DFT results

Calculations on the initial uptake of MoCl5 after the inhibitor diethyl disulfide (100 Pa; a full layer wherever it stays) on clean Mo(110) compared with amorphous SiO2 with an OH density of 4.1 nm⁻² (precursor partial pressure 10 Pa) with transition-state theory on r²SCAN+rVV10 (no better than guessing on published processes) (remark: this method missed its lab check on sticking probabilities; first steps on ideal surfaces, not a film's selectivity; one patch of a glass that a learned potential made; the slab has a lower form; this approach missed its lab check on selectivity; uptake on Mo(110) is rough; uptake on SiO2 may be too low) yield a log10 uptake rate on Mo(110) minus log10 uptake rate on SiO2 at 250 °C of 1.0, a log10 uptake rate on Mo(110) minus log10 uptake rate on SiO2 at 400 °C of 1.8 and a log10 uptake rate on Mo(110) minus log10 uptake rate on SiO2 at 550 °C of 2.2.